Calculated properties

crystal  theory  energy change when the adatom swaps with a surface atom [eV]
one adsorbed In atom on an Fe(100) substrate  RPBE  0.219